Simulation summary

compound, space group, method, bulk elastic modulus [GPa]
NiIn2, Fm-3m, DFT (PBEsol), 94
Cs2KIn2I5, "C2/m, no. 12", PET-MAD-S 1.6 (machine-learned potential), 10
Ta5Mo3, "P4/mmm, no. 123", MACE-MPA-0 (machine-learned potential), 251
CaMgIn, "P4/nmm, no. 129", PET-OMAD-S (machine-learned potential), 35